Q: What does MS2 give for 4H-ZnSe (space group P6_3mc, No. 186) (relaxed from P63mc polymorph 2) (remark: doubtful: it includes the strain energy of another functional's geometry)?
A: The energy of formation is -0.7 eV per atom.
As measured, ZnSe (zincblende, F-43m) has a formation enthalpy of -163.2 kJ/mol (300 K).

Task: estimate the r2SCAN result for CrV2CN2 (space group Fmmm, No. 69) (remark: doubtful).
Answer: volume 9 Å³ per atom

Q: What does TASK give for CS2 (space group P42/mnm) (at 2 GPa)?
A: The mean electron mass is 1.21 electron masses.

Task: estimate the r2SCAN result for scheelite-type BaWO4 (space group I4_1/a, No. 88) (initial space group I41/a).
Answer: elastic constant C33 85.28 GPa, elastic constant C44 28.40 GPa, Poisson's ratio (Hill average) 0.319, longitudinal speed of sound in a polycrystal 3.946 km/s, transverse speed of sound in a polycrystal 2.033 km/s and elastic Debye temperature 264.3 K

Task: estimate the WC result for Ti2ZrRuN4 (space group P-6m2, No. 187).
Answer: density of states within about 0.2 eV of the Fermi level 0.683 states/eV per atom

Task: estimate the PBEsol result for Ni3Zn (space group I4/mmm, No. 139) (remark: doubtful: the average over energy may be far from the value at the Fermi level itself, and can even change the other way).
Answer: density of states within about 0.2 eV of the Fermi level 1.211 states/eV per atom

Q: What does r2SCAN give for LaTaN2O (space group Fmmm, No. 69) (biaxial ε∥ = -1.5%, (001) plane)?
A: The volume is 13 Å³ per atom.

Q: What does AM05 give for Mg4La2PtAg (space group Amm2, No. 38)?
A: The density of states within about 0.2 eV of the Fermi level is 0.575 states/eV per atom.

Task: estimate the r2SCAN result for In5GaSb6 (space group C222, No. 21) (biaxial ε∥ = +1%, (010) plane).
Answer: longest distance from Sb to its first shell of neighbours 2.857 Å and strain normal to the (010) plane -1.010 %

Q: What does mBEEF give for CrPt (space group P4/mmm, No. 123) (uniaxial strain ε = -2% along [001])?
A: The volume is 14 Å³ per atom.

Task: estimate the LDA result for TiSn2S6 (space group P-31m) (on the lattice of HfSn2S6).
Answer: calculated band gap 0.0 eV

Q: What does PBEsol give for ordered MnAl1.5Ga1.5 (space group C222, No. 21) (biaxial ε∥ = -1.2%, (001) plane)?
A: The lattice constant a is 5.210 Å, the lattice constant b is 7.817 Å, the lattice constant c is 5.309 Å, the density is 6.144 g/cm³, the mean distance to the nearest neighbour is 2.605 Å and the shortest distance from Mn to its first shell of neighbours is 2.605 Å.